Computed values

Formula  Space group  Case  Method  Result
Ag12Sn3Au  Fmm2, No. 42  -  PBEsol  enthalpy of formation -0.05 eV per atom
Y5LiIn4  P4/mmm  at 4 GPa  HSE06  calculated band gap Eg 0.00 eV
Hf5Bi4  I4/m, No. 87  -  BEEF-vdW  average DOS within approximately ±0.2 eV of the Fermi level 1.058 states/eV per atom
W3Si2  P4/mbm, No. 127  biaxial ε∥ = +2%, (001) plane  HISS+SOC  average DOS within approximately ±0.2 eV of the Fermi level 0.364 states/eV per atom; elastic strain energy 12.36 meV atom⁻¹; average in-plane normal stress (+ tensile, − compressive) 7.061 GPa